AuAg5Sn6 in P-3m1 by TPSS -> electronic DOS in a window of about ±0.4 eV centered on the Fermi energy 0.362 states/eV per atom